At the hybrid DFT (HSE06) level, Ge3 N2 Sc8 Sn1 (No. 38) shows a DOS within ~0.4 eV of EF of 0.573 states/eV per atom.
At the DFT (r2SCAN) level, Ge1 Pb7 Sn8 (No. 81) (at 0.5 GPa) shows a DOS within ~0.4 eV of EF of 0.162 states/eV per atom.